DFT results

Compound  Space group  Case  Functional  Remark  Result
wurtzite MgTe  P63mc  Cr substituting for Mg, 1 in 18  DFT-r2SCAN  -  total magnetization of the cell 4 μ_B; maximum local spin moment 3.774 μ_B
molybdenum cobalt nickel silicide (Mo$_{2}$CoNi$_{3}$Si$_{6}$)  Pm  -  DFT-PBEsol  -  average volume per atom 13 Å3/atom
intermetallic Ni$_{6}$CuAl$_{5}$  Immm  -  DFT (LDA)  doubtful: it includes the strain energy of another functional's geometry  enthalpy of formation -0.6 eV/atom
MoGeSi  P4/nmm  -  DFT-PBEsol  -  enthalpy of formation -0.4 eV/atom
intermetallic PtNiAl$_{3}$  P3m1  substitutional iron on the platinum site, 1/6 substitution  DFT-PBEsol  -  DOS within ~0.4 eV of E$_{F}$ 0.317 states/eV per atom
Fr$_{5}$HF$_{4}$  I4/m  -  DFT-r2SCAN  -  enthalpy of formation -2.3 eV/atom
In$_{3}$GaPSb$_{3}$  R3m  (11$\bar{2}$0) facet, film thickness 4.4 Å  DFT-PBEsol  -  electron affinity (EA) 3.8 eV
intermetallic Ni$_{3}$AgCu$_{2}$Sn$_{2}$  P$\bar{4}$m2  substitutional gold on the silver site, 1/4 substitution  DFT-r2SCAN  -  substitution energy -0.3 eV
Ba6GaSb2  P31m  neutral Sb vacancy, 27-atom cell, from the pure elements  DFT-PBEsol  -  defect formation enthalpy ΔH$_{f}$ 3.3 eV
intermetallic Sr$_{3}$Cu$_{3}$Zn$_{8}$  Immm  -  DFT-PBEsol  -  DOS within ~0.4 eV of E$_{F}$ 0.454 states/eV per atom; G$_{VRH}$ 21.93 GPa; Hill-averaged Young's modulus 55.45 GPa; Poisson's ratio from the Hill-averaged bulk and shear moduli 0.264
strontium silver vanadium telluride (SrAgVTe$_{3}$)  P2$_{1}$/m  (001) facet, film thickness 9.4 Å  DFT (LDA)  doubtful: it includes the strain energy of another functional's geometry  surface energy per unit area 0.5 J/m²
L12 Ni$_{3}$In  -  substitutional manganese on the indium site, 1/8 substitution  rev-vdW-DF2+SOC  -  DOS within ~0.4 eV of E$_{F}$ 1.164 states/eV per atom; total magnetization of the cell 7.744 μ_B; maximum local spin moment 2.777 μ_B; maximum absolute m$_{orb}$ over all atomic sites 0.021 μ_B
intermetallic Mg$_{5}$PdIn  P4/mmm  substitutional cadmium on the indium site, 1/4 substitution  optB86b-vdW  -  DOS within ~0.4 eV of E$_{F}$ 0.369 states/eV per atom
Y$_{3}$PbGeSi$_{2}$  P$\bar{1}$  -  DFT-r2SCAN  -  enthalpy of formation -0.7 eV/atom
Al$_{5}$AsTe$_{4}$  Immm  -  DFT-HSE06  -  DOS within ~0.4 eV of E$_{F}$ 0.300 states/eV per atom
intermetallic LaAuCu$_{4}$  F$\bar{4}$3m  substitutional platinum on the gold site, 1/4 substitution  DFT-PBEsol  -  substitution energy -0.2 eV
cesium cadmium arsenide (CsCdAs)  -  thin (100)-oriented layer, thickness t ≈ 9 Å (ordered-cell indices)  SCAN+rVV10  -  valence band maximum below the vacuum level 2.9 eV
palladium gold silicide (Pd$_{2}$AuSi$_{4}$)  R$\bar{3}$m  neutral silicon antisite on the gold site, pure-element reservoirs, 28-atom supercell  DFT (LDA)  doubtful: it includes the strain energy of another functional's geometry  defect formation enthalpy ΔH$_{f}$ 0.7 eV
Sr$_{2}$B$_{2}$S$_{5}$  P1  substitutional phosphorus on the sulfur site (site 5 of 5), 1/20 substitution  WC  -  total magnetization of the cell 1 μ_B; maximum local spin moment 0.612 μ_B
intermetallic MgTiCuIn  -  thin (110)-oriented layer, about 11 Å thick, with aluminum in place of the outermost indium  DFT-PBEsol  -  magnetization M 0.2 μ_B/atom
zirconium titanium telluride (Zr$_{2}$TiTe$_{6}$)  C2/m  -  r2SCAN+rVV10  -  DOS within ~0.2 eV of E$_{F}$ 0.288 states/eV per atom
cesium magnesium cadmium arsenide (CsMg$_{3}$CdAs$_{3}$)  Pmm2  neutral fluorine interstitial defect, pure-element reservoirs, 32-atom supercell  r2SCAN+SOC  doubtful: it includes the strain energy of another functional's geometry  defect formation enthalpy ΔH$_{f}$ -3.3 eV
intermetallic BaAl$_{2}$Sn$_{2}$  P4/nmm  -  DFT-r2SCAN  -  a-axis lattice constant 5.112 Å; lattice constant c 10.56 Å; density 5.158 g/cm^3; average nearest-neighbor distance ⟨d$_{NN}$⟩ 2.978 Å; minimum interatomic distance 2.757 Å
intermetallic CrRh$_{6}$Ga  P4/mmm  neutral chromium antisite on the gallium site, pure-element reservoirs, 32-atom supercell  PET-OMat-S (machine-learned potential)  -  defect formation enthalpy ΔH$_{f}$ 0.8 eV